DFT results

keithconnite (Pd<sub>20</sub>Te<sub>7</sub>) | r²SCAN+rVV10 (remark: doubtful: it includes the strain energy of another functional's geometry) | ΔE<sub>f</sub>: -0.30 eV per atom
Fe4CoSi, (101) film, about 11 Å thick (on the ordered crystal's own axes), with Mn for the outermost Fe | AM05 | E<sub>vac</sub> − E<sub>F</sub>: 3.62 eV
rhombohedral Mn<sub>3</sub>Co<sub>3</sub>Si<sub>2</sub> (R3m) | DFT-PBEsol | c<sub>44</sub>: 99.32 GPa | Poisson's ratio (Voigt–Reuss–Hill average): 0.295 | v<sub>L</sub> (polycrystal): 7.143 km/s | shear sound speed (polycrystalline): 3.854 km/s | Θ<sub>D</sub> (elastic): 580.9 K
tetragonal MoNiAu<sub>2</sub> (P4mm), (110) face, slab thickness = 5.8 Å | HSE12 | theoretical band gap E<sub>g</sub>: 0.00 eV